First-principles data

tetragonal FeBa2TeO6 [I4/mmm, no. 139] by r2SCAN+U → electron DOS effective mass 0.34 m0, effective density of states in the conduction band at 300 K 5e+18 per cm³, energy distance to the next-lowest conduction band with the same spin orientation 1.38 eV, hole effective mass 3.5 m0, valence-band density-of-states effective mass 5.1 m0, valence band effective density of states Nv at 300 K 2.9e+20 per cm³
SrCa2HgF8 [Pmmm] by r2SCAN → formation energy from the elements -3.58 eV atom⁻¹
cubic CuIrZrHf [F-43m, no. 216] by r2SCAN → mean net atomic charge of Hf from Bader analysis 1.60 e, mean net atomic charge of Zr from Bader analysis 1.59 e, mean net atomic charge of Ir from Bader analysis -2.43 e, mean net atomic charge of Cu from Bader analysis -0.77 e
quadruple perovskite DyCu3Fe4O12 [Im-3] by r2SCAN+U → avg. Bader vol. (Dy) 12.8 Å^3, avg. Bader vol. (Cu) 9.1 Å^3, avg. Bader vol. (Fe) 7.2 Å^3, avg. Bader vol. (O) 10.9 Å^3
rhombohedral SrMgC2O6 [R-3, no. 148] by r2SCAN → bulk modulus 90 GPa
NpRu2Si2 [I4/mmm] by r2SCAN → EFG tensor eigenvalue Vzz for Ru 4.03 ×10²¹ V/m², Ru-site field-gradient asymmetry parameter 0.03, Ru quadrupolar coupling constant CQ (absolute value) 44.8 MHz, highest ν_NQR(Ru) 13.5 MHz, EFG tensor eigenvalue Vzz for Si 2.20 ×10²¹ V/m², Si-site field-gradient asymmetry parameter 0.02
triclinic Cu5O10As2 [P-1, no. 2] by r2SCAN shifted to the HSE06 gap → refractive index in the long-wavelength limit 2.03, ion-clamped dielectric constant 4.12, refractive index at 589 nm 2.12, optical anisotropy Δn in the long-wavelength limit 0.202, Δn at 589 nm 0.241, Abbe number 14
tetragonal Rh2Mg4Y [P4_2/mnm, no. 136] by r2SCAN → mean net atomic charge of Y from Bader analysis 1.68 e, mean net atomic charge of Mg from Bader analysis 1.41 e, mean net atomic charge of Rh from Bader analysis -3.66 e